crystal; symmetry; case; functional; result
yttrium thorium arsenide YThAs₂; I4₁/amd; -; r²SCAN with the coupling to phonons; Sommerfeld constant γ from r2SCAN 4.37 mJ/(mol K²)
rock salt TaN; -; -; r2SCAN; "spin polarization of the current (negative for minority spin) 0.00 %; smallest unscreened plasma frequency for any polarisation direction 10.89 eV; maximum plasma frequency over all directions 10.89 eV; resistivity–mean free path product 4.7 10⁻¹⁶ Ω m²; ρλ figure of merit along the optimum axis 4.7 10⁻¹⁶ Ω m²; ρ_0λ along the worst transport axis 4.7 10⁻¹⁶ Ω m²"
scandium titanium oxide Sc₂TiO₅; Cmc2₁; gap: HSE06, wavelength: 589, thickness: 500; r²SCAN with independent particles and HSE06's gap, at long wavelengths; "static refractive index in the independent-particle approximation 2.01; long-wavelength birefringence in the independent-particle approximation 0.043"
intermetallic La₄Mg₃Al; R3̄m; -; r²SCAN, from the optical spectrum; Drude plasma frequency 2.48 eV